Computed values

- orthorhombic PdBa2F6 [Cmce]: r2SCAN meta-GGA principal EFG component V_zz at the Ba site 5.06 ×10²¹ V/m², barium electric field gradient (EFG) asymmetry parameter 0.35, absolute value of eQV_zz/h at the barium nucleus 28.9 MHz, maximum barium nuclear quadrupole resonance (NQR) frequency 14.7 MHz
- Hf2InSb3 [P-4m2]: r2SCAN meta-GGA principal EFG component V_zz at the Hf site 4.90 ×10²¹ V/m², hafnium electric field gradient (EFG) asymmetry parameter 0.78, absolute value of eQV_zz/h at the hafnium nucleus 399 MHz, maximum hafnium nuclear quadrupole resonance (NQR) frequency 80.0 MHz, principal EFG component V_zz at the In site -16.6 ×10²¹ V/m², indium electric field gradient (EFG) asymmetry parameter 0.00
- tetragonal In4SrBa3 [P4/mmm]: r2SCAN meta-GGA principal EFG component V_zz at the Sr site 2.02 ×10²¹ V/m², strontium electric field gradient (EFG) asymmetry parameter 0.00, absolute value of eQV_zz/h at the strontium nucleus 14.9 MHz, maximum strontium nuclear quadrupole resonance (NQR) frequency 2.49 MHz
- Y3In2Al [P4/mmm]: r2SCAN meta-GGA principal EFG component V_zz at the In site -0.45 ×10²¹ V/m², indium electric field gradient (EFG) asymmetry parameter 0.00, absolute value of eQV_zz/h at the indium nucleus 8.38 MHz, maximum indium nuclear quadrupole resonance (NQR) frequency 1.40 MHz, principal EFG component V_zz at the Al site 0.01 ×10²¹ V/m²
- monoclinic magnesium manganite (MgMn2O4) [P21]: r2SCAN+U principal EFG component V_zz at the Mg site 1.72 ×10²¹ V/m², magnesium electric field gradient (EFG) asymmetry parameter 0.21, absolute value of eQV_zz/h at the magnesium nucleus 8.28 MHz, maximum magnesium nuclear quadrupole resonance (NQR) frequency 2.46 MHz
- hexagonal GaSrAsO [P63mc]: r2SCAN meta-GGA principal EFG component V_zz at the Sr site 8.15 ×10²¹ V/m², strontium electric field gradient (EFG) asymmetry parameter 0.00, absolute value of eQV_zz/h at the strontium nucleus 60.1 MHz, maximum strontium nuclear quadrupole resonance (NQR) frequency 10.0 MHz, principal EFG component V_zz at the Ga site -4.19 ×10²¹ V/m², gallium electric field gradient (EFG) asymmetry parameter 0.00
- C17H11CoN3O4 [Pc]: r2SCAN+rVV10 principal EFG component V_zz at the Co site -12.7 ×10²¹ V/m², cobalt electric field gradient (EFG) asymmetry parameter 0.80, absolute value of eQV_zz/h at the cobalt nucleus 129 MHz, maximum cobalt nuclear quadrupole resonance (NQR) frequency 25.7 MHz
- monoclinic CuCa3Ge3 [C2/m]: r2SCAN meta-GGA principal EFG component V_zz at the Cu site 3.24 ×10²¹ V/m², copper electric field gradient (EFG) asymmetry parameter 0.19, absolute value of eQV_zz/h at the copper nucleus 17.2 MHz, maximum copper nuclear quadrupole resonance (NQR) frequency 8.66 MHz
- Ti2IrPd [P4/mmm]: r2SCAN meta-GGA principal EFG component V_zz at the Ti site -1.01 ×10²¹ V/m², titanium electric field gradient (EFG) asymmetry parameter 0.89, absolute value of eQV_zz/h at the titanium nucleus 6.05 MHz, maximum titanium nuclear quadrupole resonance (NQR) frequency 1.19 MHz, principal EFG component V_zz at the Pd site 2.54 ×10²¹ V/m², palladium electric field gradient (EFG) asymmetry parameter 0.00
- ErSeI [Pmmn]: r2SCAN+rVV10 principal EFG component V_zz at the Se site 1.64 ×10²¹ V/m², selenium electric field gradient (EFG) asymmetry parameter 0.32, principal EFG component V_zz at the I site -13.7 ×10²¹ V/m², iodine electric field gradient (EFG) asymmetry parameter 0.17, absolute value of eQV_zz/h at the iodine nucleus 228 MHz, maximum iodine nuclear quadrupole resonance (NQR) frequency 68.0 MHz
- BaCaSnBr6 [P42nm]: r2SCAN+rVV10 principal EFG component V_zz at the Ba site 3.89 ×10²¹ V/m², barium electric field gradient (EFG) asymmetry parameter 0.33, absolute value of eQV_zz/h at the barium nucleus 22.2 MHz, maximum barium nuclear quadrupole resonance (NQR) frequency 11.3 MHz, principal EFG component V_zz at the Ca site -0.65 ×10²¹ V/m², calcium electric field gradient (EFG) asymmetry parameter 0.21
- tetragonal Zn9AgRh2 [P4/mmm]: r2SCAN meta-GGA principal EFG component V_zz at the Ag site 1.85 ×10²¹ V/m², silver electric field gradient (EFG) asymmetry parameter 0.00